Simulation summary

We ran DFT-r2SCAN on TaNbSe8 (P422) and found that its N(E) within ~0.2 eV of E_F is 0.244 states/eV per atom.
We ran EV93 on a (11-20)-oriented surface of PtCu2 (P-3m1) (4.0 Å thick) and found that its N(E) within ~0.2 eV of E_F is 0.825 states/eV per atom.
When a thin film exposing the (110) face of MoPtPd (ca. 11 Å thick, in the ordered crystal's own setting, outermost Pd sites occupied by Au) is calculated with DFT-PBEsol, the N(E) within ~0.2 eV of E_F is 0.712 states/eV per atom.
We ran DFT-PBEsol on a (101)-oriented surface of TiHg (P4/mmm) (14.4 Å thick) (remark: doubtful) and found that its N(E) within ~0.2 eV of E_F is 1.127 states/eV per atom, its spin polarisation near the Fermi level is 4.42 % and its largest single-site spin moment (m_max) is 0.946 μ_B.
When a (010)-oriented surface of K2N2F (C2/m) (5.7 Å thick) is calculated with BLYP, the N(E) within ~0.2 eV of E_F is 0.611 states/eV per atom.
When the (010) surface of CaMg2Cu2 (C2/m) (8.1 Å film) is calculated with DFT-r2SCAN, the N(E) within ~0.2 eV of E_F is 0.504 states/eV per atom.
We ran DFT-PBEsol on a (11-20)-oriented surface of BaIrRhCu (R3m) (4.3 Å thick) and found that its N(E) within ~0.2 eV of E_F is 1.124 states/eV per atom, its spin polarisation near the Fermi level is 1.99 % and its largest single-site spin moment (m_max) is 0.469 μ_B.
We ran DFT (LDA) on a thin film exposing the (10-10) face of MgZrAl (ca. 14 Å thick, in the ordered crystal's own setting, outermost Al sites occupied by In) (remark: doubtful: the average over energy may be far from the value at the Fermi level itself, and can even change the other way) and found that its N(E) within ~0.2 eV of E_F is 0.794 states/eV per atom.
When a (110)-oriented surface of Ni2AuCu (P4mm) (7.7 Å thick) is calculated with HSEsol, the N(E) within ~0.2 eV of E_F is 0.218 states/eV per atom, the spin polarisation near the Fermi level is -9.51 % and the largest single-site spin moment (m_max) is 1.002 μ_B.
When Sc2RuNi (P4/mmm) is calculated with DFT-r2SCAN, the N(E) within ~0.2 eV of E_F is 0.382 states/eV per atom.
We ran DFT (LDA) on a (11-20)-oriented surface of Zr3VIn2C2 (P3m1) (8.1 Å thick) and found that its N(E) within ~0.2 eV of E_F is 0.717 states/eV per atom.
When an atomically thin sheet of titanium ditelluride (TiTe2) (R-3m) (4-layer-thick film) is calculated with DFT (LDA), the N(E) within ~0.2 eV of E_F is 0.506 states/eV per atom.
When Fe5Pt4Ni (Pmmm) is calculated with optPBE-vdW, the N(E) within ~0.2 eV of E_F is 0.649 states/eV per atom, the spin polarisation near the Fermi level is -35.92 % and the largest single-site spin moment (m_max) is 2.799 μ_B.
When CaMg2Ir (Cmcm) is calculated with DFT-r2SCAN, the N(E) within ~0.2 eV of E_F is 0.408 states/eV per atom.
We ran DFT-r2SCAN on a (0001)-oriented surface of Fe3Pt (R-3m) (4.3 Å thick) and found that its N(E) within ~0.2 eV of E_F is 0.560 states/eV per atom, its spin polarisation near the Fermi level is -56.12 % and its largest single-site spin moment (m_max) is 3.132 μ_B.
When ScTe3 (Cmcm) is calculated with rVV10, the N(E) within ~0.2 eV of E_F is 0.325 states/eV per atom.
When the (101) surface of BaSr4Zn (P4/mmm) (11.6 Å film) is calculated with DFT-r2SCAN, the N(E) within ~0.2 eV of E_F is 1.325 states/eV per atom.
When AgCuSb (P4/nmm) is calculated with HISS, the N(E) within ~0.2 eV of E_F is 0.272 states/eV per atom.
We ran DFT-r2SCAN on a (100)-oriented surface of Ti2PdZn (I4/mmm) (5.8 Å thick) and found that its N(E) within ~0.2 eV of E_F is 1.232 states/eV per atom.
We ran r2SCAN+SOC on W5Mo (P4/mmm) and found that its N(E) within ~0.2 eV of E_F is 0.439 states/eV per atom.
When a (101)-oriented surface of Pt5Zn4Ga (P4/mmm) (11.2 Å thick) is calculated with vdW-DF2, the N(E) within ~0.2 eV of E_F is 0.313 states/eV per atom.
When a (110)-oriented surface of IrRhZnSn (F-43m) (6.6 Å thick) is calculated with DFT-HSE06, the N(E) within ~0.2 eV of E_F is 0.408 states/eV per atom.
When the (010) surface of Sc6PtCu5 (Cmmm) (20.5 Å film) is calculated with WC, the N(E) within ~0.2 eV of E_F is 0.772 states/eV per atom.
When MnAu3 (P63/mmc) is calculated with DFT-r2SCAN (remark: not the ground state), the N(E) within ~0.2 eV of E_F is 0.359 states/eV per atom, the spin polarisation near the Fermi level is -18.81 % and the largest single-site spin moment (m_max) is 4.447 μ_B.